First-principles data

r2SCAN on HSE06 geometries gives In on Ga's site next to Zn on Ga's site in wurtzite GaN (space group P63mc) (charge 0, spin 1/2, about Cs symmetry, nucleus: Ga with 4 N at 1.94 to 1.96 Å, 1.94 Å from the atom with the most spin) (remark: the isotropic part lacks core polarization; in a test radical the isotropic part was over 25% off the all-electron value) an A_iso(⁶⁹Ga) of -55.3 MHz and a Ga-69 dipolar hyperfine constant A_dip (A∥ = A_iso + 2A_dip) of -1.14 MHz.